Calculated properties

reaction Al(CH3CH(CH2)CH3)2(iPr-amd)* → Al(CH3CH(CH2)CH3)2* + iPr-amd* on Al/Co-terminated CoAl(110), iPr-amd: N,N'-diisopropylacetamidinate
functional: rev-vdW-DF2
remark: this method missed its lab check
activation barrier from the adsorbed reactant: 0.52 eV
energy of the transition state relative to the gas-phase reactant: -0.96 eV

SiH2F2(a) → SiHF2(a) + H(a) on the Si-terminated (10-12) face of NbSi2
functional: r2SCAN+rVV10//rev-vdW-DF2
remark: the same calculation in rev-vdW-DF2 missed its lab check
activation barrier from the adsorbed reactant: 0.09 eV
energy of the transition state relative to the gas-phase reactant: -0.87 eV

SiHI2(a) → SiHI(a) + I(a) on the Si-terminated (110) face of Mo3Si
functional: r2SCAN+rVV10//rev-vdW-DF2
remark: the same calculation in rev-vdW-DF2 missed its lab check
activation barrier from the adsorbed reactant: 0.22 eV

SiH2N(CH3)2_ad → SiHN(CH3)2_ad + H_ad on RhSi(011) (MnP-type, Si-terminated, axes b < a < c)
functional: optB88-vdW//rev-vdW-DF2
remark: the same calculation in rev-vdW-DF2 missed its lab check
activation barrier from the adsorbed reactant: 0.55 eV

reaction Ru(C6H6)(chd)* → Ru(cyclo[CH2CHCHCHCHCH])(C6H6)* + H* on Ru(0001) precovered with 7.5 O per nm², 1.59 nm² cell, chd: 1,3-cyclohexadiene
functional: optB88-vdW//rev-vdW-DF2
remark: the same calculation in rev-vdW-DF2 missed its lab check on clean surfaces' barriers
activation barrier from the adsorbed reactant: 1.13 eV
energy of the transition state less that on the clean surface, both relative to the gas: 0.25 eV

the reaction SiH2I2* → SiH2I* + I* on Ru/Si-terminated CsCl-type RuSi(110)
functional: r2SCAN+rVV10//rev-vdW-DF2
remark: the same calculation in rev-vdW-DF2 missed its lab check; it probably has a faster way to split; only an estimate, as no saddle converged
activation barrier from the adsorbed reactant: 0.17 eV
energy of the transition state relative to the gas-phase reactant: -1.92 eV

the reaction SiC* → C* + Si* on Mo(110)
functional: r2SCAN+rVV10//rev-vdW-DF2
remark: the same calculation in rev-vdW-DF2 missed its lab check
activation barrier from the adsorbed reactant: 0.30 eV

formation of AlI* and acac* from Al(acac)I* on the Al/Rh-terminated (110) face of RhAl, acac: acetylacetonate
functional: RPBE//rev-vdW-DF2
remark: a pose with a barely broken bond is lower
activation barrier from the adsorbed reactant: 1.81 eV

elementary step c-(CH2CHCHCHCHCH)* → C6H6* + H* over Ni(111)
functional: rev-vdW-DF2
remark: this method missed its lab check
activation barrier from the adsorbed reactant: 0.34 eV

TaBr3(a) → TaBr2(a) + Br(a) on the Si-terminated (10-12) face of TaSi2
functional: optB88-vdW//rev-vdW-DF2
remark: the same calculation in rev-vdW-DF2 missed its lab check; the surface itself rearranges
activation barrier from the adsorbed reactant: 0.31 eV

the reaction Mo(NH2)I* → Mo(NH)I* + H* on Mo/N-terminated β-Mo2N(001)
functional: rev-vdW-DF2
remark: this method missed its lab check; the program warned about an electronic state
activation barrier from the adsorbed reactant: 1.19 eV

reaction Ti(cyclo[CCHCHCHCH])Cl3* → TiCl3* + cyclo[CCHCHCHCH]* on Si-terminated TiSi(210) (axes b < c < a)
functional: r2SCAN+rVV10//rev-vdW-DF2
remark: the same calculation in rev-vdW-DF2 missed its lab check; a bond is so stretched that an adsorbate may be little more than its pieces
activation barrier from the adsorbed reactant: 0.18 eV

reaction acac* → CH3C(CH)O* + CH3CO* on Ir(111), acac: acetylacetonate
functional: rev-vdW-DF2
remark: this method missed its lab check
activation barrier from the adsorbed reactant: 0.39 eV

dissociation of CHNH* into CNH* and H* on Si-terminated hexagonal MoSi2(10-11)
functional: r2SCAN+rVV10//rev-vdW-DF2
remark: the same calculation in rev-vdW-DF2 missed its lab check
activation barrier from the adsorbed reactant: 1.47 eV

C2H4* dissociation to CH2CH* + H* on the (110) face of the γ phase of TiAl, Al-terminated
functional: RPBE//rev-vdW-DF2
remark: the reactant is unbound in this method, so this means little
activation barrier from the adsorbed reactant: 0.44 eV

CH2NH* → CHNH* + H* on the N-terminated ε-TaN(10-11) surface
functional: r2SCAN+rVV10//rev-vdW-DF2
remark: the same calculation in rev-vdW-DF2 missed its lab check
activation barrier from the adsorbed reactant: 0.62 eV
energy of the transition state relative to the gas-phase reactant: -3.04 eV